Calculations on ThAl2 (space group P6/mmm) with r2SCAN+rVV10, from the Fermi surface yield a mean free-carrier plasma frequency ωpl of 2.10 eV.

Calculations on cubic ScZr3Cd4 (space group Im-3m, cubic) with PBE, from the Fermi surface yield a mean free-carrier plasma frequency ωpl of 2.66 eV.

Calculations on hexagonal Na6SnSb (space group P-6m2, hexagonal) with r2SCAN, from the Fermi surface yield a mean free-carrier plasma frequency ωpl of 1.82 eV.

With r2SCAN, from the Fermi surface, we obtain for orthorhombic NiP (space group Pbca, orthorhombic) a mean free-carrier plasma frequency ωpl of 2.56 eV.

With r2SCAN, from the Fermi surface, we obtain for rhombohedral RaZr4S8 (space group R-3m, rhombohedral) a mean free-carrier plasma frequency ωpl of 2.57 eV.

With r2SCAN+rVV10, from the Fermi surface, we obtain for monoclinic Ni2TaTe3 (space group P21/m, monoclinic) a mean free-carrier plasma frequency ωpl of 1.92 eV.

With r2SCAN+rVV10, from the Fermi surface, we obtain for hexagonal NaSrPt2 (space group P-6m2, hexagonal) a mean free-carrier plasma frequency ωpl of 4.70 eV.

With r2SCAN, from the Fermi surface, we obtain for tetragonal Ba3Ni4P4H2 (space group I4/mmm, tetragonal) a mean free-carrier plasma frequency ωpl of 4.00 eV.

Calculations on rhombohedral LaCl (space group R-3m, rhombohedral) with r2SCAN+rVV10, from the Fermi surface yield a mean free-carrier plasma frequency ωpl of 1.01 eV.

Calculations on orthorhombic KTa2S4 (space group Pmm2, orthorhombic) with r2SCAN+rVV10, from the Fermi surface yield a mean free-carrier plasma frequency ωpl of 2.06 eV.

Calculations on cubic Laves phase LaRu2 with r2SCAN, from the Fermi surface yield a mean free-carrier plasma frequency ωpl of 3.84 eV.

With r2SCAN+rVV10, from the Fermi surface, we obtain for Chevrel-phase AgMo6Se8 a mean free-carrier plasma frequency ωpl of 1.47 eV.

Calculations on LuPt2Si (space group Pnma) with r2SCAN, from the Fermi surface yield a mean free-carrier plasma frequency ωpl of 3.14 eV.

Calculations on monoclinic W3NiP2 (space group P21/m, monoclinic) with r2SCAN, from the Fermi surface yield a mean free-carrier plasma frequency ωpl of 3.16 eV.

With r2SCAN, from the Fermi surface, we obtain for hexagonal YRu3Si2 (space group P6/mmm, hexagonal) a mean free-carrier plasma frequency ωpl of 5.22 eV.

Calculations on rhombohedral Ta2BS2 (space group R-3m, rhombohedral) with r2SCAN+rVV10, from the Fermi surface yield a mean free-carrier plasma frequency ωpl of 4.35 eV.